Simulation summary

Crystal; Symmetry; System; Method; Remark; Result
(100) PrSbTe surface; P4/nmm; 4.3 Å film; PBEsol; -; "density of states N(E) averaged over approximately EF ± 0.2 eV 2.211 states/eV per atom; near-EF spin polarization 94.22 %; largest atomic spin magnetic moment 1.987 μB"
(112̄0) zirconium monotelluride surface; P6̄m2; 15.2 Å film; PBEsol; -; density of states N(E) averaged over approximately EF ± 0.2 eV 0.519 states/eV per atom
(110) SrCu₂N₂ surface; P2/m; 7.5 Å film; r2SCAN; -; density of states N(E) averaged over approximately EF ± 0.2 eV 0.561 states/eV per atom
SrCu₂Ge₂; I4/mmm; -; PBEsol; -; density of states N(E) averaged over approximately EF ± 0.2 eV 0.313 states/eV per atom
(101̄0) zirconium nitride surface; P6₃/mmc; 8.2 Å film; PBEsol; -; density of states N(E) averaged over approximately EF ± 0.2 eV 0.394 states/eV per atom
(100) PdNiGe₂ surface; Pmn2₁; 5.3 Å film; r2SCAN; -; density of states N(E) averaged over approximately EF ± 0.2 eV 0.426 states/eV per atom
(110) TiTaRe₂ surface; Fm3̄m; 6.7 Å film; LDA; -; density of states N(E) averaged over approximately EF ± 0.2 eV 1.181 states/eV per atom
(001) B27-titanium monoboride surface; -; 6.8 Å film; LDA; -; density of states N(E) averaged over approximately EF ± 0.2 eV 0.832 states/eV per atom
(112̄0) titanium surface; P6/mmm; 11.4 Å film; LDA; -; density of states N(E) averaged over approximately EF ± 0.2 eV 1.505 states/eV per atom
(101̄0) NbSiC₂ surface; P6₃mc; 11.0 Å film; r2SCAN; -; density of states N(E) averaged over approximately EF ± 0.2 eV 0.263 states/eV per atom
(112̄0) Co₂PBr surface; P6̄m2; 4.9 Å film; PBEsol; -; density of states N(E) averaged over approximately EF ± 0.2 eV 1.070 states/eV per atom
(100) LaCu₂Ge₂ surface; I4/mmm; 4.2 Å film; PBE; doubtful; density of states N(E) averaged over approximately EF ± 0.2 eV 0.347 states/eV per atom
tantalum; -; film with its surfaces parallel to the (110) planes, about 14 Å thick, with Ti for the outermost Ta; LDA; -; "density of states N(E) averaged over approximately EF ± 0.2 eV 1.847 states/eV per atom; largest atomic spin magnetic moment 0.004 μB"
MnP-type nickel monosilicide; -; -; PBEsol; -; density of states N(E) averaged over approximately EF ± 0.2 eV 0.288 states/eV per atom
WTiSi₂; Imm2; -; PBE; -; "density of states N(E) averaged over approximately EF ± 0.2 eV 0.362 states/eV per atom; mean carrier speed at the Fermi energy 5.218 10⁵ m/s"
(010) TiW₂ surface; Cmmm; 6.7 Å film; r2SCAN; -; density of states N(E) averaged over approximately EF ± 0.2 eV 1.093 states/eV per atom
(010) TaW₆ surface; Fmmm; 11.2 Å film; r2SCAN; -; density of states N(E) averaged over approximately EF ± 0.2 eV 0.618 states/eV per atom
(112̄0) titanium monosulfide surface; P6̄m2; 9.8 Å film; PBE; -; density of states N(E) averaged over approximately EF ± 0.2 eV 0.807 states/eV per atom
Pd₄Co₂Si₃; Amm2; -; PBEsol; -; "density of states N(E) averaged over approximately EF ± 0.2 eV 0.602 states/eV per atom; near-EF spin polarization -19.43 %; largest atomic spin magnetic moment 0.368 μB"
nickel oxide; -; film with its surfaces parallel to the (001) planes, about 8 Å thick, with Mg for the outermost Ni; PBE; -; "density of states N(E) averaged over approximately EF ± 0.2 eV 0.130 states/eV per atom; near-EF spin polarization 1.17 %; largest atomic spin magnetic moment 1.522 μB"
(110) ordered PtGe₀.₅Si₀.₅ surface; P4mm; 4.9 Å film; PBE; -; density of states N(E) averaged over approximately EF ± 0.2 eV 0.177 states/eV per atom
CoFe; -; film with its surfaces parallel to the (110) planes, about 10 Å thick, with Al for the outermost Fe; PBEsol; -; "density of states N(E) averaged over approximately EF ± 0.2 eV 0.581 states/eV per atom; near-EF spin polarization -28.02 %; largest atomic spin magnetic moment 2.730 μB"
(001) AuCuSn₂ surface; Pnnm; 4.4 Å film; PBE; -; density of states N(E) averaged over approximately EF ± 0.2 eV 0.572 states/eV per atom
Pd; Fm-3m; (111) surface, 8.9 Å film; PBEsol; -; density of states N(E) averaged over approximately EF ± 0.2 eV 2.209 states/eV per atom
(0001) Mg₃Au surface; P6₃/mmc; 8.6 Å film; LDA+SOC; -; density of states N(E) averaged over approximately EF ± 0.2 eV 0.401 states/eV per atom
VSe2; P-3m1; sheet, 4 layers; LDA (VWN); not the ground state; "density of states N(E) averaged over approximately EF ± 0.2 eV 0.771 states/eV per atom; largest atomic spin magnetic moment 0.000 μB"
NiPt; -; film with its surfaces parallel to the (110) planes, about 12 Å thick ({100} on the underlying cubic axes); PBEsol; -; "density of states N(E) averaged over approximately EF ± 0.2 eV 1.564 states/eV per atom; near-EF spin polarization -57.43 %; largest atomic spin magnetic moment 0.849 μB"
(010) Ba₃Al₂Si₂ surface; Immm; 10.0 Å film; PBEsol; -; density of states N(E) averaged over approximately EF ± 0.2 eV 0.704 states/eV per atom
(001) rutile tungsten dioxide surface; P4₂/mnm; 6.8 Å film; PBE; doubtful; density of states N(E) averaged over approximately EF ± 0.2 eV 0.152 states/eV per atom
AgIn; C2/m; -; r2SCAN; -; "density of states N(E) averaged over approximately EF ± 0.2 eV 0.313 states/eV per atom; mean carrier speed at the Fermi energy 12.43 10⁵ m/s"
(010) CoAuSi₂ surface; Pmc2₁; 12.0 Å film; PBE; -; density of states N(E) averaged over approximately EF ± 0.2 eV 0.586 states/eV per atom
Ti4HgPbC2; P-6m2; (11-20) surface, 7.8 Å film; r2SCAN; -; density of states N(E) averaged over approximately EF ± 0.2 eV 0.737 states/eV per atom